Computed values

When the Ge_{C} defect in 3C-SiC (space group F-43m) (+2 charge state with 2 unpaired e⁻) is calculated with HSE06 (partly with r²SCAN force constants) + T-matrix (remark: not checked against measurements; the defect's scattering is probably a little low; a charged defect's resonance can depend on the cell's size; leaves out scattering by the defect's spin or reorientation; rough, as its electronic state depends on the k-points), the lowest phonon scattering resonance frequency (sharp or broad) from phase-shift analysis is 4.5 THz.